rock-salt NaCl (Fm-3m), (001) surface, 14.0 Å film
functional: DFT (r2SCAN)
calculated Eg^dir: 5.975 eV
observed: bulk NaCl (NaCl type, Fm-3m): band gap 8.5 eV